Crystal & Space group & Case & Functional & Remark & Work function [eV] & observed \\
\hline
Ir & Fm-3m & (320) surface, unreconstructed, vicinal to (110) & RPBE on rescaled PBEsol geometries & not checked against measurements & 4.77 & Ir (phase not stated): work function 5.4 eV (value at 0 K, vacuum thermionic emission) \\
W (301) & Im$\bar{3}$m & vicinal to (100), no surface reconstruction & r2SCAN+rVV10 on rescaled PBEsol geometries & not checked against measurements & 4.19 & W (Im-3m): work function 4.5 eV (approximate) \\